Calculated properties

## rock-salt hafnium(IV) carbide, (001)-oriented surface, 11.5-Å-thick slab
r²SCAN results
remark: doubtful: it includes the strain energy of another functional's geometry
surface energy per unit area: 1.9 J/m²
lab value: HfC (phase not stated): mean surface energy = 2.13 J/m² (1723 K, multiphase equilibrium)

## MoAl5 (P6322, #182), (10-10)-oriented surface, 12.7-Å-thick slab
r²SCAN results
remark: doubtful: it includes the strain energy of another functional's geometry
surface energy per unit area: 2.1 J/m²

## WMo (Cmmm, #65), (010)-oriented surface, 11.1-Å-thick slab
LDA results
remark: doubtful: it includes the strain energy of another functional's geometry
surface energy per unit area: 3.4 J/m²

## AuCuBi (P4/nmm, #129), (100)-oriented surface, 6.3-Å-thick slab
PBEsol results
surface energy per unit area: 0.8 J/m²

## Cd2ZnSTe2 (Imm2, #44), (010)-oriented surface, 4.3-Å-thick slab
LDA results
surface energy per unit area: 0.4 J/m²

## RuNiSi4 (P4/mmm, #123), (101)-oriented surface, 6.4-Å-thick slab
r²SCAN results
remark: doubtful: it includes the strain energy of another functional's geometry
surface energy per unit area: 1.2 J/m²

## HfTiN2 (P4/nmm, #129), (100)-oriented surface, 6.3-Å-thick slab
PET-OMAD-S (machine-learned potential) results
surface energy per unit area: 2.8 J/m²

## Ti2RuCu (P4/mmm, #123), (110)-oriented surface, 6.5-Å-thick slab
MACE-MPA-0 (machine-learned potential) results
surface energy per unit area: 1.9 J/m²